Calculated properties

Within r2SCAN, As_O in monoclinic HfO2 (O sublattice position coordinated by 3 Hf atoms, mean separation 2.08 Å, total spin magnetization 1 μB (charge state +2), 0 μB (charge state +1), metastable state of the +1 defect) (remark: it has rearranged away from the named sites; one charge is never the lowest (negative U); such values missed their lab check) is found to have a reorganization energy in charge state +2, from the optimized geometry of charge state +1 of 0.86 eV, a Huang–Rhys factor in charge state +2, starting from the geometry of charge state +1 of 22, a ħω_eff, charge state q = +2, along the +2/+1 configuration coordinate of 32 meV, a reorganization energy in charge state +1, from the optimized geometry of charge state +2 of 0.89 eV, a Huang–Rhys factor in charge state +1, starting from the geometry of charge state +2 of 22 and a ħω_eff, charge state q = +1, along the +2/+1 configuration coordinate of 32 meV.